Simulation summary

formula  system  theory  remark  result
amorphous InGaZnO4 (cooled at 270 K/ps)  O atom (neighbours Ga at 1.84 Å (which has 4 O), Zn at 1.97 Å (4 O), In at 2.08 Å (3 O); 2.93 Å from the defect) at an O vacancy holding one H (charge -1; as H on metal; the missing O was bonded to 1 In and 3 Zn; nearest metals In at 1.6 Å, In at 1.8 Å, Zn at 2.0 Å, Zn at 3.6 Å and In at 3.9 Å)  LAK ΔSCF on r2SCAN geometries  not checked against measurements; a learned potential made the glass; metals trap two of the electrons, and in HSE06 such forms are almost never as stable as charge +1; includes a lasting rearrangement of the glass; without the cell's charged background, about 0.2 eV higher per unit of positive charge  O 1s XPS binding energy shift vs. the mean over O atoms in the defect-free film 0.66 eV
rearranged form of amorphous SiO2 with F  one impact of a neutral 15 eV Ar atom, incident along the normal, aimed at a point 0.1 Å from the highest Si atom, on a line that passes 0.89 Å from F 0.8 Å above the top and 0.10 Å from Si 0.4 Å below the top, slab at 0 K, depths below the host's highest atom, negative above it  r2SCAN molecular dynamics  one trajectory, not a mean; a learned potential made the glass  projectile depth d(t = 1.3 fs) -3.98 Å; projectile depth d(t = 8.9 fs) -3.33 Å; projectile depth d(t = 16.7 fs) -2.69 Å; projectile depth d(t = 25.5 fs) -2.06 Å; projectile depth d(t = 39.3 fs) -1.45 Å; projectile depth d(t = 65.9 fs) -1.23 Å